Calculated properties

- NaTiAsCl (R3m): DFT-LDA lowest optical phonon frequency at Γ (imaginary shown as negative) 132.7 1/cm
- TiSiN2O (Cc): DFT (PBEsol) lowest optical phonon frequency at Γ (imaginary shown as negative) 143.0 1/cm
- GaAl2AsSb2 (P3m1): DFT (PBE) lowest optical phonon frequency at Γ (imaginary shown as negative) 44.92 1/cm
- MgCd2ZnS4 (Cm): PET-OMAD-S+D3(BJ) (machine-learned potential) lowest optical phonon frequency at Γ (imaginary shown as negative) 44.49 1/cm
- MgZnSe2 (R3m): DFT (PBE) lowest optical phonon frequency at Γ (imaginary shown as negative) 53.83 1/cm
- Rb2PdAgF6 (I4/mmm): PET-MAD-S 1.6 (machine-learned potential) lowest optical phonon frequency at Γ (imaginary shown as negative) 49.85 1/cm
- TiNbN2 (P-6m2): MACE-MPA-0 (machine-learned potential) lowest optical phonon frequency at Γ (imaginary shown as negative) 216.1 1/cm
- TiMo3CN (Imm2): MACE-MPA-0 (machine-learned potential) lowest optical phonon frequency at Γ (imaginary shown as negative) 100.6 1/cm
- Sc2InAlN4 (R-3m): PET-OMat-S (machine-learned potential) lowest optical phonon frequency at Γ (imaginary shown as negative) 109.4 1/cm
- TiCrC2 (R-3m): DFT (PBEsol) lowest optical phonon frequency at Γ (imaginary shown as negative) 178.8 1/cm
- FeCoNi2 (Pmm2): DFT (PBE) lowest optical phonon frequency at Γ (imaginary shown as negative) 122.3 1/cm
- Cd4HgTe5 (I-4): PET-MAD-S 1.6 (machine-learned potential) lowest optical phonon frequency at Γ (imaginary shown as negative) 25.48 1/cm
- Fe2PtNi (Pmmm): EAM (force field) lowest optical phonon frequency at Γ (imaginary shown as negative) 92.70 1/cm
- RhIrO4 (Cmmm): DFT (PBE) lowest optical phonon frequency at Γ (imaginary shown as negative) 157.7 1/cm
- ScIn2N3 (Cmc21): PET-OMat-S+D3(BJ) (machine-learned potential) lowest optical phonon frequency at Γ (imaginary shown as negative) 98.73 1/cm
- Ni2SSe (P-6m2): DFT (PBE) lowest optical phonon frequency at Γ (imaginary shown as negative) 90.98 1/cm
- HfZrSe2Te2 (P2/m): PBE+D3(BJ) lowest optical phonon frequency at Γ (imaginary shown as negative) 60.74 1/cm
- HfZrN2 (P4/mmm): DFT (PBEsol) lowest optical phonon frequency at Γ (imaginary shown as negative) 177.7 1/cm
- Na3LiS4 (P-6m2): PET-OMAD-S (machine-learned potential) lowest optical phonon frequency at Γ (imaginary shown as negative) -41.38 1/cm
- Sb2Te3 (Pnma): MACE-MPA-0+D3(BJ) (machine-learned potential) lowest optical phonon frequency at Γ (imaginary shown as negative) 10.79 1/cm
- TaAl12 (Im-3): DFT (PBE) lowest optical phonon frequency at Γ (imaginary shown as negative) 120.2 1/cm
- Ga5PAs4 (R3m): PET-OMat-S (machine-learned potential) lowest optical phonon frequency at Γ (imaginary shown as negative) 43.23 1/cm
- Hf3ZrN4 (Imm2): PET-OMat-S (machine-learned potential) lowest optical phonon frequency at Γ (imaginary shown as negative) 123.3 1/cm
- BiSbSe2Te (R3m): rVV10 lowest optical phonon frequency at Γ (imaginary shown as negative) 45.53 1/cm